DFT results

Compound; Symmetry; Case; Functional; Remark; ΔE_sub [eV]
Ca3Mg7Zn4; C2/m, No. 12; cadmium on the magnesium site (3-fold site), 1 in 21; HSE06; -; -0.27
Cr3Si-type Nb3Rh; -; antimony on the rhodium site, 1 in 8; r²SCAN; -; 0.42
TlSbP2S6; P21, No. 4; selenium on the sulfur site (site 4 of 6), 1 in 24; PBEsol; doubtful: the cell isn't fully relaxed; 0.30
Y3RhIn2Al3; P31m, No. 157; silicon on the aluminum site, 1 in 9; SG4; -; -0.07
NbRhCo2; P4/mmm; Cu substituting for Rh, 1 in 8; r²SCAN+rVV10; -; 0.95
Cu2GaAlSe4; I-42m, No. 121; tin on the aluminum site, 1 in 5; optB86b-vdW; doubtful: it includes the strain energy of another functional's geometry; 1.84
tetradymite (Bi2Te2S); R-3m, No. 166; phosphorus on the tellurium site, 1 in 14; MACE-MPA-0+D3(BJ) (machine-learned potential); -; 1.14
phi-AgIn2; I4/mcm, No. 140; vanadium on the indium site, 1 in 16; PBEsol; -; 1.66
HfZr2MoN4; P3m1, No. 156; phosphorus on the nitrogen site (next to 3 Hf and 3 Mo), 1 in 16; GAM; -; 0.44
Nb2AlSb3; P-4m2, No. 115; silicon on the antimony site (8-fold site), 1 in 24; r²SCAN; -; -0.59
MgZr6Al; P4/mmm, No. 123; tin on the aluminum site, 1 in 4; optB88-vdW; doubtful: it includes the strain energy of another functional's geometry; -0.30
V6RhGa; Pm-3, No. 200; silver on the rhodium site, 1 in 4; HSE06; -; 3.26
Pb3Sn2S3Se2; Cm; Sb substituting for Se (next to 6 Pb), 1 in 6; HSE06; doubtful: it includes the strain energy of another functional's geometry; 1.87
Ag4Al5; C2/m; Pd substituting for Ag (next to 5 Ag and 7 Al), 1 in 12; OFR2; doubtful: it includes the strain energy of another functional's geometry; -1.62
In3GaS4; P2/m, No. 10; selenium on the sulfur site (site 1 of 4), 1 in 16; PBEsol; doubtful: it relaxed to a cell whose proportions differ from the given one's by over 8%; 0.21
ScAg2GaS4; I-4; Pb substituting for Ga, 1 in 5; LDA; doubtful: it includes the strain energy of another functional's geometry; 1.80
Ti2CoZn; P4/mmm, No. 123; nickel on the zinc site, 1 in 8; r²SCAN; doubtful: the cells may be in different spin or electronic states, so their differences needn't come from the stated change; -2.50
Y2RuNiGa4; Amm2, No. 38; lanthanum on the yttrium site (next to 10 Ga and 3 Ni), 1 in 8; PET-OMAD-S (machine-learned potential); -; 0.45
TiRhCo2; P4/mmm; Au substituting for Rh, 1 in 8; r²SCAN; doubtful: a missing or small moment may come from starting with too little spin, or none; 0.56
La3NOS2; C2/m, No. 12; bromine on the sulfur site (6-fold site), 1 in 8; PBEsol; -; 0.72
TaNbMo5P7; P3m1, No. 156; arsenic on the phosphorus site (site 2 of 7), 1 in 21; r²SCAN+D3(BJ)-ATM+SOC; doubtful: it includes the strain energy of another functional's geometry; 0.86
Ba3La4O9; R3; P substituting for O (site 3 of 3), 1 in 18; HSE06; -; 5.02
Ta4ZnGaC2; P-6m2, No. 187; tin on the gallium site, 1 in 4; PBEsol; doubtful; 0.63
PdCu6; R-3m, No. 166; silver on the copper site (site 3 of 3), 1 in 24; HSE06; -; 0.18
TiAu4; C2/m, No. 12; arsenic on the gold site, 1 in 24; vdW-DF-cx; doubtful: it includes the strain energy of another functional's geometry; 1.11
Ag3Cu2; P4/mmm, No. 123; zinc on the silver site (next to 12 Ag), 1 in 24; r²SCAN+rVV10; doubtful; -0.11
MgHfCu4; F-43m; Co substituting for Cu, 1 in 16; HSE06; doubtful: it includes the strain energy of another functional's geometry; 0.95
Ag3PS4 (silver thiophosphate); Pmn21, No. 31; bismuth on the phosphorus site, 1 in 4; r²SCAN+rVV10; -; 1.80
orthorhombic silicon diselenide; -; tungsten on the silicon site, 1 in 16; PBEsol; doubtful: it includes the strain energy of another functional's geometry; 2.40
Ba2Cu2SSe2; C2/m, No. 12; nickel on the copper site, 1 in 8; HSE06; doubtful: it includes the strain energy of another functional's geometry; -0.06
Pd3Se4; P-1; S substituting for Se (5-fold site), 1 in 20; HSE06; doubtful: it includes the strain energy of another functional's geometry; 0.31
Ca2Nb2O7; Fd-3m; Te substituting for Ca, 1 in 8; PBEsol; -; 6.71